DFT results

We ran rev-vdW-DF2 on the band of the torsion of OH bonded to Si (the lower in wavenumber of 2 such; one mode per cell) at the reacting site after the step O-Ru(C5H5)(CO)2* + H2O → O-Ru(OH)(CO)2* + CpH (earlier: RuCpEt(CO)2 binds at O-H and loses Et as C2H6) on α-cristobalite SiO$_{2}$(101) surface with 4.9 single silanol groups per nm² (1.6 nm² cell) (remark: not checked against measurements; the product may have lower forms; less sure, as it couples to atoms that were held) and found that its integrated IR absorption intensity per cell, polarised along the surface normal is 1.5 km/mol.